According to optB86b-vdW on r²SCAN geometries, a gallium-for-phosphorus substitution in MoP [P-6m2] (rich limits from the elemental reference phases or the onset of spontaneous vacancy formation, neglecting secondary compound phases) (remark: not checked against measurements) has a defect formation energy of dissolved Ga, Mo-rich chemical potentials, bulk Ga reference of 0.14 eV and a defect formation energy of dissolved Ga, P-rich chemical potentials, bulk Ga reference of 1.51 eV.